DFT (r2SCAN) predicts that ScBC (space group P63/mmc) has a lattice parameter along the a axis of 2.913 Å, a cell length c of 7.339 Å, a volumetric mass density of 4.173 g cm⁻³, a ⟨d_NN⟩ of 1.951 Å and a minimum interatomic distance of 1.682 Å.
DFT-PBEsol predicts that Nb-site Zr (site 2 of 2) in ordered Ta0.25Nb0.75P (space group C2, No. 5) (substitution level 1/12) has a lattice parameter along the a axis of 4.704 Å, a b-axis lattice constant of 11.33 Å, a cell length c of 4.701 Å, a ⟨d⟩ from the doped site to its 6 NNs of 2.573 Å and an atomic volume change ΔΩ/Ω_0 of 0.978 %.
DFT-PBE predicts that O-site N in rutile iridium oxide (substitution level 1/16) has a lattice parameter along the a axis of 4.543 Å, a cell length c of 3.186 Å, a ⟨d⟩ from the doped site to its 3 NNs of 1.937 Å and an atomic volume change ΔΩ/Ω_0 of 0.003 %.
DFT (r2SCAN) gives P substituting for S (5-fold site) in Ba2CuHgS4 (space group P4/mmm) (1 in 16) a lattice parameter along the a axis of 4.561 Å, a cell length c of 11.11 Å, an average distance from the dopant site to its nearest neighbor of 2.344 Å and an atomic volume change ΔΩ/Ω_0 of -1.412 %.